PBEsol run on MoNb in Fd-3m, on the lattice of TaNb (remark: doubtful) finished: average electron speed at the Fermi level = 6.450 10⁵ m/s
v2-sregTM run on L12 Pt3Ag in Pm-3m finished: average electron speed at the Fermi level = 4.280 10⁵ m/s
PBEsol run on La2Ag in I4/mmm finished: average electron speed at the Fermi level = 3.039 10⁵ m/s, ħω_p (directional average) = 4.259 eV, ħω_p,ab = 4.289 eV, c-axis Drude plasma frequency = 4.199 eV, ρ0λ averaged over transport directions = 11.90 10⁻¹⁶ Ω m², ρλ figure of merit for basal-plane transport = 12.28 10⁻¹⁶ Ω m²
BEEF-vdW run on In in Cmcm (remark: doubtful) finished: average electron speed at the Fermi level = 13.39 10⁵ m/s
r2SCAN run on TiZr in P21/m, on the lattice of TiTa (remark: doubtful) finished: average electron speed at the Fermi level = 2.576 10⁵ m/s
PBEsol run on CeAu2Mg in Fm-3m (remark: doubtful) finished: average electron speed at the Fermi level = 1.944 10⁵ m/s
LDA run on MgPd2Ga in P4/mmm, tetragonal (remark: doubtful) finished: average electron speed at the Fermi level = 7.562 10⁵ m/s
HSE03 run on rhodium in P63/mmc, hexagonal, (0001) in-plane biaxial strain of -2% (remark: doubtful) finished: average electron speed at the Fermi level = 4.643 10⁵ m/s
r2SCAN+SOC run on V2RhGa in P4/mmm, tetragonal (remark: doubtful) finished: average electron speed at the Fermi level = 3.211 10⁵ m/s
HSE06 run on MgLuY in I4mm, tetragonal finished: average electron speed at the Fermi level = 3.077 10⁵ m/s
PBEsol run on Ti3Sn in Pm-3m, cubic, +1% axial strain in the [111] direction (remark: doubtful) finished: average electron speed at the Fermi level = 1.897 10⁵ m/s
r2SCAN run on beta-zirconium monosilicide, -1.2% axial strain in the [010] direction (remark: doubtful) finished: average electron speed at the Fermi level = 4.775 10⁵ m/s